| formula | space group | system | method | d_V–As (4 nearest As) [angstrom] | harmonic vanadium–arsenic stretch constant for the 4 closest arsenic atoms [eV/Å²] |
|---|---|---|---|---|---|
| zinc-blende AlAs | F-43m | V on Al's site, neutral, 2 unpaired electrons | PBEsol | 2.44 | 6.9 |
| zinc-blende gallium arsenide | F-43m, no. 216 | vanadium dopant on a Ga site, neutral, 2 unpaired electrons | r²SCAN | 2.46 | 7.0 |